Computed values

| compound | symmetry | theory | valence-band spin-splitting energy [meV] | linear spin-splitting coefficient for holes [eV Å] | spin-orbit-induced spin splitting in the conduction band [meV] | conduction-band spin-splitting coefficient α [eV Å] |
|---|---|---|---|---|---|---|
| Rb4HCl3 | Cmmm | r2SCAN + SOC | 0.00 | 0.00 | 0.00 | 0.00 |
| ZrSr2Se4 | Pbam, No. 55 | r2SCAN + SOC | 0.00 | 0.00 | 0.00 | 0.00 |
| scandium(III) sulfide | P-3m1, No. 164 | r2SCAN + SOC | 0.00 | 0.00 | 0.00 | 0.00 |
| Sr2O3H2 | P-3m1, No. 164 | r2SCAN + SOC | 0.00 | 0.00 | 0.00 | 0.00 |